Computed values

monoclinic Cu2SiS3(010) on top of cubic BaZrO3(110)
functional: r²SCAN+rVV10
work of separation: 1.35 J/m²
shortest distance across: 1.64 Å
interface dipole: 1.96 eV

cubic PbTiO3(100) on top of TiO2(112) [I4_1/amd]
functional: r²SCAN+rVV10
work of separation: 0.94 J/m²
shortest distance across: 2.12 Å
interface dipole: 0.54 eV

cubic RbF(100) on top of tetragonal PbTiO3(100)
functional: r²SCAN+rVV10
work of separation: 1.69 J/m²
shortest distance across: 2.07 Å
interface dipole: -2.40 eV

tetragonal ZrO2(001) on top of orthorhombic ZnSiN2(010)
functional: r²SCAN+rVV10
work of separation: 3.22 J/m²
shortest distance across: 1.65 Å
interface dipole: -0.05 eV

β-Al0.5In0.25Ga1.25O3–β-Al1.25Ga0.75O3 heterointerface on β-Ga2O3(010)
functional: a dielectric-dependent hybrid + spin-orbit coupling
electron barrier from the first layer into the second: 1.043 eV
computed first layer's gap: 5.172 eV
computed second layer's gap: 6.367 eV

P4mm BaTiO3(100) on Fd-3m ZnCr2O4(100)
functional: r²SCAN+rVV10
shortest distance across: 1.84 Å
interface dipole: 0.07 eV

largely disordered ReTl on amorphous ZrO2 with 2 O/nm² between them
functional: r2SCAN meta-GGA
remark: a learned potential made the glass; this method failed its lab check
effective work function: 4.377 eV

tetragonal MgGeAs2(110) on top of tetragonal AlInP2(100) [zincblende (110)]
functional: r²SCAN+rVV10
work of separation: 1.81 J/m²
shortest distance across: 2.37 Å
interface dipole: -0.32 eV

MgAl2Se4/MoSTe heterobilayer
functional: HSE06 with r²SCAN's spin-orbit shift
computed lower sheet's gap: 1.490 eV
computed upper sheet's gap: 2.101 eV

TiRe on AlGaN2(000-1)
functional: r2SCAN meta-GGA
interface energy: 1.03 J/m²

tetragonal ZnF2(110) on top of cubic ZnTe(110)
functional: r²SCAN+rVV10
work of separation: 0.29 J/m²
shortest distance across: 2.14 Å
interface dipole: 0.53 eV

Au(111) coating on wurtzite-structured BeO(10−10)
functional: r²SCAN+rVV10
spacing: 2.69 Å